[r²SCAN] SrLa7Cu3ZnO16 [P1]: valence-band separation Ev1 − Ev2 within the VBM spin channel = 0.01 eV
[r2SCAN+rVV10] Cs2RbRuCl6 [Fm-3m]: n-type DOS effective mass = 3.5 m₀, conduction band effective density of states Nc at 300 K = 1.7e+20 per cm³, separation between the lowest conduction band and the next one of the same spin = 1.61 eV, energy distance to the bottom of the conduction band of opposite spin = 1.26 eV, mh* = 7.4 m₀, mdh* = 6.3 m₀
[r²SCAN] tetragonal TiNb2Zn [P4/mmm, no. 123]: resistivity–mean free path product along the worst axis = 10.8 ×10⁻¹⁶ Ω m²
[r2SCAN+U] SrZnMnF6 [P312]: electric field gradient Vzz at F = -4.72 ×10²¹ V/m², EFG asymmetry parameter η at the F site = 0.58